GGA-PBE predicts that the KFeSe2(001) surface [C2/c, No. 15] (7.8 Å film) (remark: not the ground state) has a mean distance to the nearest neighbour of 2.539 Å, a distance between the film's outermost nuclei of 6.816 Å and a shortest distance between two atoms of 2.198 Å.